First-principles data

zinc blende GaAs (No. 216), substitutional platinum impurity at the gallium site (PtGa), charge 0, spin 3/2, about Td symmetry, nucleus: As with 4 Ga at 2.45 to 2.46 Å, 10.12 Å from the atom with the most spin, mean of 12 alike / r²SCAN on HSE06 geometries (remark: the ground state is unsure; the isotropic part lacks core polarization; in a test radical the isotropic part was over 25% off the all-electron value) / Fermi contact hyperfine constant of ⁷⁵As 4.81 MHz / ⁷⁵As anisotropic hyperfine constant b (A∥ = a + 2b) 0.82 MHz